Ta3Mo (space group Immm) | r2SCAN | ρλ figure of merit along the worst transport axis: 10.9 ×10⁻¹⁶ Ω m²
Y3Cu4Ge2 (space group P-62m) | r2SCAN | ħω_p: 3.83 eV | r.m.s. Fermi speed: 4.72 ×10⁵ m/s | ρλ: 16.6 ×10⁻¹⁶ Ω m² | minimum plasma frequency: 3.53 eV | ωp,max: 4.37 eV | best-axis ρλ: 11.6 ×10⁻¹⁶ Ω m²
Ag2MnTeO6 (space group R3) | r²SCAN+U | effective mass of conduction electrons within the a–b plane: 0.57 m0 | me*[001]: 0.93 m0
TiVGa (space group P4/nmm) | r2SCAN | density of electronic states at εF: 0.65 per eV per atom